Computed values

aqueous-phase HCl attack cleaving the Ta–N linkage of the TaO(OH)₂-NHTaO(OH)₂ cluster representing an oxidized tantalum nitride surface (3 additional explicit water molecules, 1 M preassociated etchant, incoming ligand binds to the metal first) was studied in LC-ωPBE-D3(BJ)/SMD//B3LYP-D4 (remark: this method missed its lab check; includes the metal's uptake of water; the metal may hold too few waters; forms with a further bridge, which can be much lower, were left out), where its ΔG(separated reactants → reactant complex) at 25 °C equals -128.9 kJ/mol, its G(TS1) − G(separated reactants) for Ta–Cl formation at 25 °C equals -116.4 kJ/mol, its G(intermediate) − G(separated reactants) at 25 °C (bond intact, new non-aqua ligand on the metal) equals -144.9 kJ/mol, its G(TS2) − G(separated reactants) for Ta–N bond breaking with H transfer at 25 °C equals -93.9 kJ/mol and its relative Gibbs energy of the post-reaction complex (25 °C, separated reactants as zero) equals -193.7 kJ/mol.